Calculated properties

CdPbBr2I2 [C2/m], neutral interstitial Cu atom, 36 atoms per supercell, pure elements as reference by r2SCAN (remark: doubtful: it includes the strain energy of another functional's geometry) => formation energy 2.22 eV
Ti5Ga11 [P4mm] by SOGGA => DOS near E_F (about ±0.4 eV) 0.418 states/eV per atom